- Li4ZrCO6 in C2, on the lattice of Li4TiCO6: r2SCAN (remark: doubtful) m_h* (harmonic average over directions) 1.915 m_e
- ScCu2GaO4 in No. 164, at a pressure of 3 GPa: PBEsol (remark: doubtful) m_h* (harmonic average over directions) 0.997 m_e
- MgZn5O6 in No. 156, ε_biax = +1% in the (0001) plane: PBE m_h* (harmonic average over directions) 0.592 m_e, ΔE vs. the undeformed cell 1.624 meV per atom, avg. in-plane stress (+ = tension) 2.017 GPa
- Y2TaNbO8 in No. 5: PBE+rVV10L m_h* (harmonic average over directions) 1.797 m_e